{"compound": "m-HfO2", "system": "Sr replacing Hf next to an O vacancy, charge +1, spin 1/2, on the O site with 3 Hf at a mean 2.08 Å, about C1 symmetry, nucleus: Hf with 7 O at 2.05 to 2.19 Å, 2.06 Å from the atom with the most spin", "method": "HSE06 hybrid DFT", "remark": "this charge is never the stable one; the isotropic part lacks core polarization", "hafnium-177 hyperfine interaction tensor eigenvalue closest to zero [MHz]": -23.9, "hafnium-177 hyperfine interaction tensor eigenvalue with the middle absolute value [MHz]": -25.7, "largest-magnitude principal value of the ¹⁷⁷Hf hyperfine tensor [MHz]": -26.6}